DFT results

AgYO3 (P63cm, hexagonal), at a pressure of 8 GPa; DFT (PBE); ΔV/V_0: -5.267 %